First-principles data

crystal; space group; system; functional; remark; highest Γ-point phonon frequency [cm⁻¹]
C3H20Cl2N2O5Pt; P-1, no. 2; at p = 1 GPa; r²SCAN+D3(BJ); without LO-TO splitting; 3779
Fe2CoAlC; P4/mmm, no. 123; -; DFT (r2SCAN); "doubtful; without LO-TO splitting"; 675
C15H10O2; P-1, no. 2; at p = 2 GPa; HSE06+D3(BJ); without LO-TO splitting; 3278
SrCd4Mg; P4/mmm, no. 123; -; DFT-PBEsol; without LO-TO splitting; 200
RbKNaAs; P63mc, no. 186; -; DFT-PBEsol; without LO-TO splitting; 157
CrPt3; P63/mmc, no. 194; -; MACE-MPA-0 (machine-learned potential); without LO-TO splitting; 191
C7H7ClO4; P-1; -; r²SCAN+D3(BJ); without LO-TO splitting; 3616
ScTiNi2; P4/mmm, no. 123; -; PET-OMat-S (machine-learned potential); without LO-TO splitting; 260